Q: What does hybrid DFT (HSE06) give for the (100) surface plane of RbPO$_3$ (P2$_1$/c) (film 11.9 angstroms in thickness)?
A: The CBM depth below vacuum is 0.88 eV.

Task: estimate the optB88-vdW result for the (001) surface plane of BaWN$_3$ (C2/m) (film 12.4 angstroms in thickness).
Answer: CBM depth below vacuum 2.31 eV

Task: estimate the TASK result for an isolated sheet of LiCrBr$_4$ (P2/m) (2-layer-thick film).
Answer: CBM depth below vacuum 5.85 eV

Q: What does WC give for an isolated sheet of GeTe?
A: The CBM depth below vacuum is 4.00 eV.

Task: estimate the HISS result for the (100) surface plane of Fr$_2$HgF$_2$Cl$_2$ (I4/mmm) (film 5.0 angstroms in thickness).
Answer: CBM depth below vacuum 2.03 eV

Task: estimate the HSE12 result for a (100) film of Rb2NiH4 (about 9 Å thick (on the ordered crystal's own axes)).
Answer: CBM depth below vacuum 1.66 eV

Q: What does r2SCAN+D3(BJ) give for the (100) surface plane of Sr$_2$HgAsSb (Cmc2$_1$) (film 4.6 angstroms in thickness)?
A: The CBM depth below vacuum is 3.04 eV.

Q: What does hybrid DFT (HSE06) give for a neutral missing Br atom (v$_\text{Br}$) (next to 1 Ca and 2 Pb) in a sheet of Ca$_2$PbBr$_6$ (supercell of 27 atoms) (remark: doubtful)?
A: The CBM depth below vacuum is 4.18 eV.

Q: What does DFT (r2SCAN) give for the (110) surface of ZrPbO4 (I41/a) (5.5 Å film)?
A: The CBM depth below vacuum is 5.31 eV.

Task: estimate the hybrid DFT (HSE06) result for the (010) surface plane of TlTaSe$_3$ (Pnma) (film 5.4 angstroms in thickness).
Answer: CBM depth below vacuum 4.60 eV

Task: estimate the AM05 result for the (001) surface plane of RhPSe (P2$_1$3) (film 11.6 angstroms in thickness).
Answer: CBM depth below vacuum 4.72 eV

Task: estimate the DFT (r2SCAN) result for the (010) surface of Ca2MgS3 (Immm) (13.8 Å film).
Answer: CBM depth below vacuum 2.00 eV

Q: What does hybrid DFT (HSE06) give for the (10-10) face of rhombohedral Li2RbSbBr6 (R-3, no. 148) (t_film = 7.9 Å)?
A: The CBM depth below vacuum is 4.28 eV.

Q: What does DFT (PBEsol) give for the (11-20) surface of CsLiHgF6 (P312) (8.2 Å film) (remark: doubtful: the cells may differ in a second way, such as a distortion that only some of them made, so their differences needn't come from the stated change)?
A: The CBM depth below vacuum is 7.33 eV.

Q: What does TM give for the (100) surface of Ga3Al2As5 (I-4m2) (4.0 Å film)?
A: The CBM depth below vacuum is 3.66 eV.

Task: estimate the hybrid DFT (HSE06) result for the (11$\bar{2}$0) surface plane of ordered ZnS$_{0.2}$Se$_{0.6}$Te$_{0.2}$ (R3m) (film 6.0 angstroms in thickness).
Answer: CBM depth below vacuum 3.32 eV

Task: estimate the hybrid DFT (HSE06) result for the (10-11) surface of ZrGe2O6 (P-31m) (12.4 Å film).
Answer: CBM depth below vacuum 3.22 eV

Task: estimate the hybrid DFT (HSE06) result for the (001) surface plane of ordered CdS$_{0.5}$Se$_{0.5}$ (Pmmn) (film 7.8 angstroms in thickness).
Answer: CBM depth below vacuum 4.69 eV

Q: What does hybrid DFT (HSE06) give for the (100) surface plane of BaCoO$_3$ (Cmcm) (film 8.5 angstroms in thickness) (remark: doubtful)?
A: The CBM depth below vacuum is 4.62 eV.

Task: estimate the hybrid DFT (HSE06) result for the (100) surface plane of ordered In$_{0.6}$Ga$_{0.4}$P (I$\bar{4}$m2) (film 8.0 angstroms in thickness).
Answer: CBM depth below vacuum 3.73 eV

Q: What does HISS give for the (110) surface of Ga2GeTe (I-42d) (4.2 Å film)?
A: The CBM depth below vacuum is 3.71 eV.

Task: estimate the HISS result for the (001) surface of LuBiO4 (P2/c) (5.4 Å film).
Answer: CBM depth below vacuum 5.53 eV

Task: estimate the DFT (r2SCAN) result for the (100) surface of In4GaP5 (I-4m2) (8.2 Å film).
Answer: CBM depth below vacuum 3.89 eV

Task: estimate the r2SCAN+D3(BJ) result for an isolated sheet of CuSO$_4$ (P2$_1$/m) (layer count 1) (remark: not the ground state).
Answer: CBM depth below vacuum 6.52 eV

Task: estimate the DFT (LDA) result for the (100) surface plane of MgZn$_2$Se$_3$ (I$\bar{4}$m2) (film 10.1 angstroms in thickness).
Answer: CBM depth below vacuum 4.18 eV

Q: What does HISS give for the (110) surface plane of GaTaO$_4$ (Pnc2) (film 8.5 angstroms in thickness)?
A: The CBM depth below vacuum is 4.32 eV.

Task: estimate the DFT (r2SCAN) result for an isolated sheet of In$_4$S$_5$Br (middle pair) (remark: doubtful).
Answer: CBM depth below vacuum 4.55 eV

Q: What does N12 give for the (110) surface of InGaNAs (Pmc21) (16.4 Å film)?
A: The CBM depth below vacuum is 4.44 eV.

Q: What does r2SCAN+D4 give for the (11$\bar{2}$0) surface plane of GaBNP (P3m1) (film 6.4 angstroms in thickness)?
A: The CBM depth below vacuum is 3.67 eV.

Task: estimate the DFT (r2SCAN) result for the (100) surface of Ag2CuPS4 (I-4) (13.8 Å film).
Answer: CBM depth below vacuum 4.06 eV

Q: What does DFT (LDA) give for the (101) surface plane of scheelite LiLuF$_4$ (film 9.2 angstroms in thickness)?
A: The CBM depth below vacuum is 2.18 eV.

Q: What does HSE06+D3 give for an isolated sheet of LaH$_2$Cl (R$\bar{3}$m) (2-layer-thick film)?
A: The CBM depth below vacuum is 3.43 eV.